Calculated properties

A Ga atom (bonded to 4 O; 3.78 Å from the defect) at interstitial H (charge +1; as a hydroxyl; nearest metals In at 2.6 Å, In at 2.6 Å, Zn at 2.8 Å, Ga at 3.0 Å and Ga at 3.0 Å) in amorphous InGaZnO<sub>4</sub> with a low mass density of 5.53 g cm⁻³ was studied in DFT (r2SCAN) (remark: such values missed their lab check; a learned potential made the glass), where its quadrupole coupling C_Q of ⁷¹Ga equals -24.7 MHz and its field-gradient asymmetry η equals 0.50.
the reaction 2 RuCl4(g) + 7/2 Si2H6(g) → Ru2Si3(s) + 4 SiCl2(g) + 21/2 H2(g) was studied in rev-vdW-DF2 (remark: this method missed its lab check, putting depositions too far uphill), where its electronic reaction energy equals -8.62 eV, its reaction free energy with each gas at 1 bar (200 °C) equals -13.94 eV, its reaction free energy with each gas at 1 bar (300 °C) equals -14.93 eV and its reaction free energy with each gas at 1 bar (400 °C) equals -15.93 eV.